Simulation summary

| Crystal | Symmetry | Method | Result |
|---|---|---|---|
| triclinic O13Te5Tm2 | P-1 | r2SCAN+rVV10 | mean Tm Bader volume 12.0 Å^3; mean Te Bader volume 17.4 Å^3; mean O Bader volume 14.0 Å^3 |
| monoclinic BaPt2SbSn | P21/m | r²SCAN | DOS at E_F 0.42 per eV per atom |
| Sr2RhSn8 | P4/mmm | r²SCAN | L* (CIELAB colour) 88; a* 0.00; yellowness (b*) 4; CIELAB chroma C* 4 |
| hexagonal LaO2Rb | P63/mmc | r²SCAN | conduction-band effective mass 0.82 mₑ |
| monoclinic CuHgMn2O6 | C2/m | r2SCAN+U | conduction-band effective mass along b 0.75 mₑ; effective mass of conduction electrons along a direction inclined 7° to the reciprocal lattice vector a* 2.2 mₑ; electron effective mass at 7° from the c axis 9.4 mₑ |
| tetragonal As3La4N2Sr2 | I4/mmm | r2SCAN+rVV10 | 5d orbital population per La atom (occupied states) 1.7; band center ε_5d − E_F of occupied La states -2.76 eV; 4f orbital population per La atom (occupied states) 0.2; band center ε_4f − E_F of occupied La states -2.14 eV; 4s orbital population per As atom (occupied states) 1.6; band center ε_4s − E_F of occupied As states -10.34 eV |
| tetragonal LaRh2Y | P4/mmm | r²SCAN | mean La Bader volume 20.6 Å^3; mean Y Bader volume 14.7 Å^3; mean Rh Bader volume 25.1 Å^3 |
| trigonal CsS6TaU | P312 | r2SCAN+rVV10 shifted to the HSE06 gap | calculated excess of the optical onset over the energy gap 0.22 eV; direct absorption edge (α = 10 μm⁻¹) 2.43 eV; 589 nm absorption coefficient due to k-conserving transitions 1.8 per μm; limiting efficiency of a 0.5-micrometre-thick solar cell based on the direct absorption spectrum 18.5 % |
| monoclinic SbSe2Sn | P21/m | r2SCAN+rVV10 | bulk modulus B 28 GPa |
| orthorhombic Mg5PPd6 | Cmmm | r²SCAN | P-site V_zz -0.97 ×10²¹ V/m²; EFG asymmetry parameter η at the P site 0.37 |
| trigonal Ag2PdPt3 | P-3m1 | r²SCAN | shortest Ag–Ag bond length 2.77 Å; shortest Pd–Pd bond length 2.77 Å; shortest Pt–Pt bond length 2.77 Å |
| hexagonal Ce2KSe3 | P63/mmc | r2SCAN+rVV10 | 3p orbital population per K atom (occupied states) 6.0; band center ε_3p − E_F of occupied K states -15.06 eV; 5d orbital population per Ce atom (occupied states) 1.9; 4f orbital population per Ce atom (occupied states) 1.2; band center ε_4f − E_F of occupied Ce states -0.69 eV; 4p orbital population per Se atom (occupied states) 4.7 |
| tetragonal CaNb2Ru3 | P4/mmm | r²SCAN | intraband plasma frequency 2.34 eV; root-mean-square Fermi velocity 3.34 ×10⁵ m/s; resistivity–mean free path product (ρλ) 34.3 ×10⁻¹⁶ Ω m²; smallest principal plasma frequency 2.29 eV; largest principal plasma frequency 2.43 eV; resistivity scaling figure of merit ρλ for the best axis 34.1 ×10⁻¹⁶ Ω m² |
| monoclinic C3H5LiO2 | P21/c | HSE06 | calculated bandgap 7.07 eV |
| monoclinic BiCa2GaO6 | P21/c | r2SCAN shifted to the HSE06 gap | long-wavelength refractive index 2.14; electronic dielectric constant 4.58; n at 589 nm 2.26; birefringence Δn at long wavelengths 0.009; birefringence at 589 nm 0.012; V_d 9.8 |
| γ-Hf(H2PO4)(PO4)·2H2O | - | r2SCAN+rVV10 | density ρ 3.20 g/cm^3 |
| cubic Ca6FIn2N | Fm-3m | r²SCAN | volume-normalized absorption cross section of a small nanosphere in water (400–700 nm) 12 μm²/μm³; volume-normalized absorption cross section of a small nanosphere in water (700–1350 nm) 16 μm²/μm³ |
| tetragonal InO20Ru4Sr10 | I4/m | r²SCAN | magnetization 0.21 T; spin polarisation at the Fermi level -100 % |
| orthorhombic AlLa2Si2 | Pbam | r²SCAN | Re(ε) at 633 nm 2.7; imaginary part of the dielectric function at 633 nm 25 |
| orthorhombic Y2Mo3O12 | Pbcn | r²SCAN | shortest Mo–O bond length 1.76 Å; shortest Y–O bond length 2.23 Å |
| cubic CoIn4 | Im-3m | r²SCAN | 3d orbital population per Co atom (occupied states) 7.9; band center ε_3d − E_F of occupied Co states -2.11 eV; 5s orbital population per In atom (occupied states) 1.1; band center ε_5s − E_F of occupied In states -5.71 eV; 5p orbital population per In atom (occupied states) 2.0; band center ε_5p − E_F of occupied In states -3.36 eV |
| monoclinic Bi2S6ScTl3 | C2/m | r2SCAN+rVV10 | mean Tl Bader volume 29.0 Å^3; mean Bi Bader volume 21.6 Å^3; mean Sc Bader volume 10.5 Å^3; mean S Bader volume 27.5 Å^3 |
| Ba2CrNbO6 | P63/mmc | r2SCAN+U | bulk modulus divided by modulus of rigidity 1.63; longitudinal speed of sound 6.54 km/s; v_t 3.79 km/s; mean sound velocity v_m 4.21 km/s; Debye temperature T_D 527 K; κ_min 1.4 W m⁻¹ K⁻¹ |
| SrAlGe | P63/mmc | r²SCAN | Al-site V_zz 0.54 ×10²¹ V/m²; EFG asymmetry parameter η at the Al site 0.00; magnitude of the Al quadrupole coupling constant 1.90 MHz; highest pure quadrupole resonance frequency of aluminum 0.570 MHz; Ge-site V_zz 0.05 ×10²¹ V/m²; EFG asymmetry parameter η at the Ge site 0.00 |